Calculated properties

According to r²SCAN, YNa2KBr3Cl3 [P1, #1] has an excess enthalpy over a mechanical mixture of R3 KNa2YCl6 and R3 KNa2YBr6 of 2.045 meV per atom.
According to LDA, the (010) face of Ti5ZrC6 [C2/m, #12] (t_film = 13.9 Å) (remark: doubtful: it includes the strain energy of another functional's geometry) has an E_surf of 4.1 J/m^2.
At the MACE-MPA-0 (machine-learned potential) level, neutral interstitial hydrogen in CoIr2Mo [I4/mmm, #139] (32-atom supercell, referenced to the pure elements) shows an E_form of 0.3 eV.
At the r²SCAN level, the (110) face of TaSe4 [P4/mcc, #124] (t_film = 12.5 Å) shows a computed band gap E_g of 0.0 eV.
At the HSE06 level, In5AlSb6 [P31m, #157] shows a computed band gap E_g of 0.6 eV.
At the r²SCAN level, celestine (SrSO4) [Pnma] shows a computed E_g^dir of 7.051 eV.
At the r²SCAN level, the (0001) face of Cu3Au2 [R-3m, #166] (t_film = 7.1 Å) (remark: doubtful) shows an E_vac − E_F of 4.7 eV.
At the r²SCAN level, neutral interstitial hydrogen in AlCu3 [P6_3/mmc, #194] (supercell of 24 atoms) shows a N(E) within ~0.4 eV of E_F of 0.274 states/eV per atom.
At the PBEsol+DMFT level, NbMn4P2 [P42/mnm] shows a largest persistent d-electron local moment in the paramagnet of 0.418 μB, a max. d-shell μ_inst of 1.980 μB and a quasiparticle mass renormalization of 1.508.
At the r²SCAN+rVV10 level, the (10-10) face of Ni3PtCo3 [P6_3/m, #176] (t_film = 11.5 Å) shows an E_surf of 2.7 J/m^2.
According to HSE06, a neutral Zr vacancy in ZrPd5As [P4/mmm] (28-atom cell, from the pure elements) (remark: doubtful: it includes the strain energy of another functional's geometry) has an E_form of 3.3 eV.
At the HSE06 level, AlIrBa2 [R3m, #160] shows a N(E) within ~0.4 eV of E_F of 0.786 states/eV per atom.
According to TM, the (001) face of SnBa2Te3 [C2/c, #15] (t_film = 18.1 Å) has a CBM depth below vacuum of 2.3 eV.
According to mBEEF, ordered Cs0.5RbKLi0.5Bi [R-3m, #166] has an effective mass of electrons of 0.14 m0.
According to BEEF-vdW, Al4Ni3Pt [I4/mmm, #139] has a N(E) within ~0.2 eV of E_F of 0.410 states/eV per atom.
According to HSE03, a neutral Cu interstitial in Ba2TiSnO6 [Fm-3m] (30-atom cell) has a computed widest gap in the density of states around E_F of 2.396 eV, a computed energy gap between occupied and unoccupied states of 0.000 eV and a max. atomic spin moment m_s of 0.458 μB.
At the r²SCAN level, a silicon-for-arsenic substitution in AlAs [P4_2/mnm, #136] (1 in every 16 substituted) shows an a-axis lattice constant of 6.877 angstrom, a cell length c of 4.053 angstrom, an average nearest-neighbor distance at the 4-coordinate dopant site of 2.436 angstrom and a change in average atomic volume of 0.055 %.
At the PET-OMAD-S (machine-learned potential) level, BaScAuTe3 [P21/m] (remark: without LO-TO splitting) shows an ω_max(Γ) of 227 cm-1.
According to GGA-PBEsol, LaGd2Al3F18 [Immm] has a magnetic moment of 0.6 μ_B/atom.
At the GGA-PBEsol level, HgSbAs [R3m, #160] shows a bulk modulus K of 28 GPa.
At the LDA level, a neutral vacant silver site (site 4 of 5) in GaZn3Ag12 [P4/mmm, #123] (supercell of 32 atoms) shows a N(E) within ~0.4 eV of E_F of 0.281 states/eV per atom.
At the optPBE-vdW level, a neutral vacant rhodium site in RhNb3 [Fm-3m, #225] (supercell of 32 atoms) shows a N(E) within ~0.4 eV of E_F of 0.751 states/eV per atom.
At the MS0 level, Ti2WMn3 [P4/mmm] (remark: doubtful: the average over energy may be far from the value at the Fermi level itself, and can even change the other way) shows a N(E) within ~0.4 eV of E_F of 0.632 states/eV per atom.
At the GGA-PBEsol level, InGa2NiLu3Ge2 [Amm2, #38] shows a cell volume per atom of 19 Å³/atom.
According to r²SCAN, a chlorine-for-bromine substitution in TiOBr [Pmmn, #59] (1 in every 8 substituted) (remark: doubtful: it includes the strain energy of another functional's geometry) has an energy of substitution of -0.6 eV.
At the r²SCAN level, Cd substituting for Au (site 2 of 3) in BaAu12 [C2/m] (1 in 24) shows an energy of substitution of -0.5 eV.
According to HISS, a (001) slab of Al8Rh2Fe (thickness t ≈ 11 Å (ordered-cell indices)) (remark: not the ground state; doubtful) has a DOS spin polarization near E_F of 5.99 %.
According to r²SCAN+rVV10, Zn substituting for Ir in L10 VIr [P4/mmm] (1 in 16) has a N(E) within ~0.4 eV of E_F of 0.892 states/eV per atom.
According to r²SCAN, PtCoO2 [R-3m] has a N(E) within ~0.4 eV of E_F of 0.152 states/eV per atom.
According to r²SCAN, a nickel-for-cobalt substitution in AlCu5Co2 [R-3m, #166] (12.5% Ni-doped) has a N(E) within ~0.4 eV of E_F of 0.466 states/eV per atom, a DOS spin polarization near E_F of -39.50 %, a cell spin magnetic moment of 14.02 μB and a max. atomic spin moment m_s of 2.023 μB.
According to r²SCAN+SOC, Ga2AuZr [P4/mmm, #123] has a N(E) within ~0.4 eV of E_F of 0.361 states/eV per atom.
According to AM05, Cu2CaO2 [I4_1/amd, #141] (remark: doubtful: it includes the strain energy of another functional's geometry) has a formation enthalpy of -1.4 eV/atom.